First-principles data

Al4GaMo (P6_322) (spin-orbit: if heavy) was studied in r2SCAN, where its r2SCAN resistivity of a square wire of width 8 nm at room temperature, including any spin-orbit correction equals 33.8 μΩ-cm. NbSi (Cmcm) was studied in r2SCAN, where its r2SCAN resistivity of a square wire of width 8 nm at room temperature, including any spin-orbit correction equals 32.6 μΩ-cm, its r2SCAN Drude scattering time τ of electrons at room temperature, including any SOC correction equals 5.1 fs, its phonon contribution to the resistivity at 77 K from Ziman's formula with the r2SCAN functional and any spin-orbit coupling (SOC) correction equals 5.65 μΩ-cm, its r2SCAN plasma energy including any spin-orbit correction equals 5.52 eV, its d ln ρe-ph/dT at room temperature (r2SCAN, SOC-corrected where applicable) equals 0.361 % per K and its ratio of the largest to the smallest principal resistivity equals 1.70. Within r2SCAN, Zr2CH2 (P-3m1) (spin-orbit: if heavy) is found to have a r2SCAN resistivity of a square wire of width 8 nm at room temperature, including any spin-orbit correction of 32.7 μΩ-cm. Within r2SCAN, OZr2 (P-31m) (spin-orbit: if heavy) is found to have a r2SCAN resistivity of a square wire of width 8 nm at room temperature, including any spin-orbit correction of 40.6 μΩ-cm. BBe7Li2Pd2 (R3m) (spin-orbit: if heavy) was studied in r2SCAN, where its r2SCAN resistivity of a square wire of width 8 nm at room temperature, including any spin-orbit correction equals 36.3 μΩ-cm. AsMgNa3 (P4/nmm) was studied in r2SCAN, where its r2SCAN resistivity of a square wire of width 8 nm at room temperature, including any spin-orbit correction equals 31.4 μΩ-cm, its r2SCAN Drude scattering time τ of electrons at room temperature, including any SOC correction equals 30.3 fs, its phonon contribution to the resistivity at 77 K from Ziman's formula with the r2SCAN functional and any spin-orbit coupling (SOC) correction equals 3.25 μΩ-cm, its intraband plasma energy at the r2SCAN level equals 3.15 eV, its d ln ρe-ph/dT at room temperature (r2SCAN, SOC-corrected where applicable) equals 0.347 % per K and its resistivity along the most resistive direction divided by that along the least resistive (r²SCAN, any spin-orbit correction included) equals 1408.83. Within r2SCAN, Ti3InC2 (P63/mmc) (spin-orbit: if heavy) is found to have a r2SCAN resistivity of a square wire of width 8 nm at room temperature, including any spin-orbit correction of 22.5 μΩ-cm. Within r2SCAN, Be2CoNi (P4/mmm) (spin-orbit: if heavy) is found to have a r2SCAN resistivity of a square wire of width 8 nm at room temperature, including any spin-orbit correction of 15.1 μΩ-cm. Within r2SCAN, V3GeC (Cmcm) is found to have a r2SCAN resistivity of a square wire of width 8 nm at room temperature, including any spin-orbit correction of 36.8 μΩ-cm, a r2SCAN Drude scattering time τ of electrons at room temperature, including any SOC correction of 9.9 fs, a phonon contribution to the resistivity at 77 K from Ziman's formula with the r2SCAN functional and any spin-orbit coupling (SOC) correction of 5.20 μΩ-cm, a r2SCAN plasma energy including any spin-orbit correction of 3.10 eV, a d ln ρe-ph/dT at room temperature (r2SCAN, SOC-corrected where applicable) of 0.408 % per K and a ratio of the largest to the smallest principal resistivity of 2.77. Within r2SCAN, beta-NV2 (P-31m) is found to have a r2SCAN resistivity of a square wire of width 8 nm at room temperature, including any spin-orbit correction of 39.9 μΩ-cm, a r2SCAN Drude scattering time τ of electrons at room temperature, including any SOC correction of 10.5 fs, a phonon contribution to the resistivity at 77 K from Ziman's formula with the r2SCAN functional and any spin-orbit coupling (SOC) correction of 3.31 μΩ-cm, a r2SCAN plasma energy including any spin-orbit correction of 3.54 eV, a d ln ρe-ph/dT at room temperature (r2SCAN, SOC-corrected where applicable) of 0.409 % per K and a ratio of the largest to the smallest principal resistivity of 1.37. Be5Si3Ti4 (Pmn2_1) was studied in r2SCAN, where its r2SCAN resistivity of a square wire of width 8 nm at room temperature, including any spin-orbit correction equals 22.9 μΩ-cm, its r2SCAN Drude scattering time τ of electrons at room temperature, including any SOC correction equals 16.9 fs, its phonon contribution to the resistivity at 77 K from Ziman's formula with the r2SCAN functional and any spin-orbit coupling (SOC) correction equals 1.91 μΩ-cm, its r2SCAN plasma energy including any spin-orbit correction equals 3.24 eV, its phonon-limited (1/ρ)(dρ/dT) at room temperature equals 0.448 % per K and its resistivity along the most resistive direction divided by that along the least resistive (r²SCAN, any spin-orbit correction included) equals 2.93. Within r2SCAN, HNb3Ru2ScTc2 (P4/mmm) (spin-orbit: if heavy) is found to have a r2SCAN resistivity of a square wire of width 8 nm at room temperature, including any spin-orbit correction of 42.5 μΩ-cm. Within r2SCAN, Ge5Si2Ti9 (I-42m) (spin-orbit: if heavy) is found to have a r2SCAN resistivity of a square wire of width 8 nm at room temperature, including any spin-orbit correction of 40.8 μΩ-cm. BeCu5Ni2 (P4/mmm) (spin-orbit: if heavy) was studied in r2SCAN, where its r2SCAN resistivity of a square wire of width 8 nm at room temperature, including any spin-orbit correction equals 11.6 μΩ-cm. Within r2SCAN, B3BeZr2 (P6/mmm) (spin-orbit: if heavy) is found to have a r2SCAN resistivity of a square wire of width 8 nm at room temperature, including any spin-orbit correction of 24.9 μΩ-cm. Y2ScCu15 (P6/mmm) (spin-orbit: if heavy) was studied in r2SCAN, where its r2SCAN resistivity of a square wire of width 8 nm at room temperature, including any spin-orbit correction equals 11.9 μΩ-cm. β1-NiZn (P4/mmm) (spin-orbit: if heavy) was studied in r2SCAN, where its r2SCAN resistivity of a square wire of width 8 nm at room temperature, including any spin-orbit correction equals 10.6 μΩ-cm. Within r2SCAN, OSc3Zn3 (Fd-3m) is found to have a r2SCAN resistivity of a square wire of width 8 nm at room temperature, including any spin-orbit correction of 146.1 μΩ-cm, a r2SCAN Drude scattering time τ of electrons at room temperature, including any SOC correction of 16.9 fs, a phonon contribution to the resistivity at 77 K from Ziman's formula with the r2SCAN functional and any spin-orbit coupling (SOC) correction of 11.28 μΩ-cm, a r2SCAN plasma energy including any spin-orbit correction of 1.63 eV, a phonon-limited (1/ρ)(dρ/dT) at room temperature of 0.391 % per K and a resistivity along the most resistive direction divided by that along the least resistive (r²SCAN, any spin-orbit correction included) of 1.00. Within r2SCAN, Ru4ScSi3 (R-3m) (spin-orbit: if heavy) is found to have a r2SCAN resistivity of a square wire of width 8 nm at room temperature, including any spin-orbit correction of 36.3 μΩ-cm. 2H AlCu3 martensite (spin-orbit: if heavy) was studied in r2SCAN, where its r2SCAN resistivity of a square wire of width 8 nm at room temperature, including any spin-orbit correction equals 12.7 μΩ-cm. N2Zr3 (R-3c) was studied in r2SCAN, where its r2SCAN resistivity of a square wire of width 8 nm at room temperature, including any spin-orbit correction equals 42.0 μΩ-cm, its r2SCAN Drude scattering time τ of electrons at room temperature, including any SOC correction equals 11.6 fs, its phonon contribution to the resistivity at 77 K from Ziman's formula with the r2SCAN functional and any spin-orbit coupling (SOC) correction equals 4.46 μΩ-cm, its r2SCAN plasma energy including any spin-orbit correction equals 3.08 eV, its d ln ρe-ph/dT at room temperature (r2SCAN, SOC-corrected where applicable) equals 0.415 % per K and its ratio of the largest to the smallest principal resistivity equals 1.87. Cu2Si2Y (I4/mmm) (spin-orbit: if heavy) was studied in r2SCAN, where its r2SCAN resistivity of a square wire of width 8 nm at room temperature, including any spin-orbit correction equals 26.2 μΩ-cm. Sc4Se3Si (I4/mmm) was studied in r2SCAN, where its r2SCAN resistivity of a square wire of width 8 nm at room temperature, including any spin-orbit correction equals 31.0 μΩ-cm, its τ_Drude(300 K) equals 12.3 fs, its phonon contribution to the resistivity at 77 K from Ziman's formula with the r2SCAN functional and any spin-orbit coupling (SOC) correction equals 2.84 μΩ-cm, its intraband plasma energy at the r2SCAN level equals 4.13 eV, its d ln ρe-ph/dT at room temperature (r2SCAN, SOC-corrected where applicable) equals 0.378 % per K and its resistivity along the most resistive direction divided by that along the least resistive (r²SCAN, any spin-orbit correction included) equals 1.87. Within r2SCAN, BeNi3Zn2 (P4/mmm) is found to have a r2SCAN resistivity of a square wire of width 8 nm at room temperature, including any spin-orbit correction of 18.4 μΩ-cm, a r2SCAN Drude scattering time τ of electrons at room temperature, including any SOC correction of 28.0 fs, a resistivity due to phonon scattering at 77 K, calculated with Ziman's formula of 0.65 μΩ-cm, a r2SCAN plasma energy including any spin-orbit correction of 5.85 eV, a d ln ρe-ph/dT at room temperature (r2SCAN, SOC-corrected where applicable) of 0.385 % per K and a resistivity along the most resistive direction divided by that along the least resistive (r²SCAN, any spin-orbit correction included) of 1.30. Within r2SCAN, Al5GaSc2 (I4/mmm) (spin-orbit: if heavy) is found to have a r2SCAN resistivity of a square wire of width 8 nm at room temperature, including any spin-orbit correction of 22.5 μΩ-cm. In2O2Y5 (Imma) was studied in r2SCAN, where its r2SCAN resistivity of a square wire of width 8 nm at room temperature, including any spin-orbit correction equals 89.8 μΩ-cm, its τ_Drude(300 K) equals 12.0 fs, its phonon contribution to the resistivity at 77 K from Ziman's formula with the r2SCAN functional and any spin-orbit coupling (SOC) correction equals 20.49 μΩ-cm, its intraband plasma energy at the r2SCAN level equals 1.92 eV, its d ln ρe-ph/dT at room temperature (r2SCAN, SOC-corrected where applicable) equals 0.360 % per K and its resistivity along the most resistive direction divided by that along the least resistive (r²SCAN, any spin-orbit correction included) equals 2.31. Within r2SCAN, C12P2Y3 (R-3m) (spin-orbit: if heavy) is found to have a r2SCAN resistivity of a square wire of width 8 nm at room temperature, including any spin-orbit correction of 28.9 μΩ-cm. Al2Cu2Ga (P-3m1) (spin-orbit: if heavy) was studied in r2SCAN, where its r2SCAN resistivity of a square wire of width 8 nm at room temperature, including any spin-orbit correction equals 20.5 μΩ-cm. CNZr2 (P6_3/mmc) (spin-orbit: if heavy) was studied in r2SCAN, where its r2SCAN resistivity of a square wire of width 8 nm at room temperature, including any spin-orbit correction equals 42.9 μΩ-cm. Within r2SCAN, Y2NiS (Cmcm) is found to have a r2SCAN resistivity of a square wire of width 8 nm at room temperature, including any spin-orbit correction of 48.8 μΩ-cm, a r2SCAN Drude scattering time τ of electrons at room temperature, including any SOC correction of 8.9 fs, a phonon contribution to the resistivity at 77 K from Ziman's formula with the r2SCAN functional and any spin-orbit coupling (SOC) correction of 10.43 μΩ-cm, a r2SCAN plasma energy including any spin-orbit correction of 3.06 eV, a d ln ρe-ph/dT at room temperature (r2SCAN, SOC-corrected where applicable) of 0.355 % per K and a resistivity along the most resistive direction divided by that along the least resistive (r²SCAN, any spin-orbit correction included) of 6.85. AlN2Zr4 (Cmcm) was studied in r2SCAN, where its r2SCAN resistivity of a square wire of width 8 nm at room temperature, including any spin-orbit correction equals 29.7 μΩ-cm, its r2SCAN Drude scattering time τ of electrons at room temperature, including any SOC correction equals 11.1 fs, its phonon contribution to the resistivity at 77 K from Ziman's formula with the r2SCAN functional and any spin-orbit coupling (SOC) correction equals 4.49 μΩ-cm, its r2SCAN plasma energy including any spin-orbit correction equals 3.27 eV, its d ln ρe-ph/dT at room temperature (r2SCAN, SOC-corrected where applicable) equals 0.408 % per K and its resistivity along the most resistive direction divided by that along the least resistive (r²SCAN, any spin-orbit correction included) equals 3.86. Within r2SCAN, ZnGa5Ge2N8 (P-42m) (spin-orbit: if heavy) is found to have a r2SCAN resistivity of a square wire of width 8 nm at room temperature, including any spin-orbit correction of 58.3 μΩ-cm.